{"compound": "L21 GeRu2Ti", "method": "SCAN", "computed lowest direct bandgap [eV]": 0.53}
{"compound": "orthorhombic antimony selenide", "space_group": "Pnma", "system": "structure from r2SCAN with the rVV10 vdW correction", "method": "LC-ωPBE", "computed lowest direct bandgap [eV]": 5.24, "expt.": "smallest direct gap 1.17 eV (orthorhombic, 298 K)"}
{"compound": "RbAuCl4", "space_group": "C2/c", "system": "on the r2SCAN+rVV10 structure", "method": "LC-ωPBE", "computed lowest direct bandgap [eV]": 8.53}
{"compound": "β-selenium tetrachloride", "method": "HSEsol", "computed lowest direct bandgap [eV]": 4.14}
{"compound": "mullite-type AlBO4Pb", "method": "HSEsol", "computed lowest direct bandgap [eV]": 4.07}
{"compound": "monoclinic CuNb2Se12Tl3", "space_group": "P21/c", "method": "GGA-PBE", "remark": "it relaxed far from the starting structure", "computed lowest direct bandgap [eV]": 1.03}
{"compound": "tetragonal GeLi2PbS4", "space_group": "I-42m", "method": "r2SCAN0", "computed lowest direct bandgap [eV]": 4.02}
{"compound": "Fe2BP3O12", "space_group": "P63/m", "method": "HSEsol", "computed lowest direct bandgap [eV]": 4.19}